When Zr2NbCo2 (space group Immm) ((001) in-plane biaxial strain of +3.6%, no out-of-plane cell relaxation) is calculated with DFT-PBEsol, the wavenumber of the lowest-lying optical phonon at the Brillouin zone centre (negative if imaginary) is 118.9 cm-1.

We ran DFT-PBEsol on MgZrIrGa (space group F-43m) and found that its wavenumber of the lowest-lying optical phonon at the Brillouin zone centre (negative if imaginary) is 137.3 cm-1 and its extraordinary minus ordinary refractive index is 0.000.

When Pb2CaSbBr2Cl (space group P4/mmm) is calculated with DFT-PBEsol, the wavenumber of the lowest-lying optical phonon at the Brillouin zone centre (negative if imaginary) is 23.87 cm-1.

When MgCu2Sn (space group Fm-3m) is calculated with DFT-PBEsol, the wavenumber of the lowest-lying optical phonon at the Brillouin zone centre (negative if imaginary) is 99.07 cm-1.

We ran PET-OMat-S (machine-learned potential) on Ti3Pt3PbSi2 (space group Imm2) and found that its wavenumber of the lowest-lying optical phonon at the Brillouin zone centre (negative if imaginary) is 87.51 cm-1, its average κL at 300 K is 12.11 W m-1 K-1 and its isotopically pure lattice thermal conductivity κ_pure at 300 K, averaged over x, y and z is 12.26 W m-1 K-1.

When Ru2Ir3Ag (space group P4/mmm) is calculated with DFT-HSE06, the wavenumber of the lowest-lying optical phonon at the Brillouin zone centre (negative if imaginary) is 75.54 cm-1.

When BaBi2O4 (space group C2/m) (at 6 GPa) is calculated with HSE06+D3(BJ), the wavenumber of the lowest-lying optical phonon at the Brillouin zone centre (negative if imaginary) is 44.73 cm-1.

When In3Ga5P2As6 (space group R3m) (at 1 GPa) is calculated with DFT-PBEsol, the wavenumber of the lowest-lying optical phonon at the Brillouin zone centre (negative if imaginary) is 25.58 cm-1.